{"compound": "SnCdGe2O6", "space_group": "R3, No. 146", "system": "at the lattice parameters of MgSnGe2O6", "method": "r²SCAN+rVV10", "remark": "doubtful: two programs disagree under rVV10", "average Cd-site bond length (3 nearest neighbors) [angstrom]": 2.134}